DFT results

* Ti$_4$CrCN$_4$ [No. 12], neutral Va$_{\mathrm{Ti}}$ (next to 2 C and 4 N), vs. pure elements, 30 atoms/cell: r²SCAN (remark: not the ground state) formation enthalpy 4.43 eV
* Ba$_2$AuP (barium gold phosphide) [No. 166], neutral Va$_{\mathrm{P}}$, vs. pure elements, 28 atoms/cell: PBEsol (remark: doubtful) formation enthalpy 1.71 eV